When GaCdLi in Pnma is calculated with PBEsol, the net magnetic moment is 0.0 μB per atom.
We ran r²SCAN on Li3NbO4 (trilithium niobate) in C2 and found that its net magnetic moment is 0.0 μB per atom.
When YbBaNa3N in P3m1 is calculated with r²SCAN (remark: the magnetic order is undecided), the largest atomic moment is 0.31 μB, the magnetisation is 0.01 T, the size of the spin polarisation at Fermi level is 45 % and the lead of parallel spins over the best other order is 0.0 meV per magnetic atom.
We ran r2SCAN+rVV10 on BiCdNa in Pnma and found that its volume is 28 Å³ per atom.
When BiTl3Te3 in R3c is calculated with PBEsol, the share of the other modes' expansion at 300 K that stiffening modes cancel, by PBEsol is 0.0 % and the adiabatic warming under pressure at 300 K by PBEsol is 17.6 K/GPa.
We ran strained cells' stresses (r2SCAN) on Be2ZnS3 in Imm2 (temperature: 300, bands: hse06, carriers: holes, doping: 19) and found that its longitudinal modulus, as AMSET was given it is 164 GPa.
When Zr3B4C in R-3m is calculated with PBEsol, the mean linear thermal expansion at 300 K in the full quasi-harmonic approximation by PBEsol is 5.2 10⁻⁶/K and the share of the other modes' expansion at 300 K that stiffening modes cancel, by PBEsol is 0.0 %.
We ran r²SCAN on CuLi2N in P-3m1 and found that its energy above competing phases is 27 meV/atom and its states at Fermi level is 0.05 per eV per atom.
We ran r2SCAN+rVV10 on Ti2Na4Se3S3 in P1 and found that its theoretical least direct gap is 1.59 eV.
We ran r²SCAN on LaCs2I3Br2 in Cmcm and found that its formation energy is -1.9 eV per atom.
We ran PBE on Li2PdGa2 in I41/amd and found that its formation energy is -0.4 eV per atom.
When cristobalite-type boron arsenate is calculated with a calculation of effective masses (r2SCAN on HSE06's structure, without spin-orbit coupling), the hole mass in the lightest direction is 2.59 mₑ, the hole mass in the heaviest direction is 3.55 mₑ, the holes' distance to the next band at their edge is 0.30 eV, the electrons' least distance to the next band, among the states near their edge is 3.00 eV and the holes' least distance to the next band, among the states near their edge is 0.00 eV.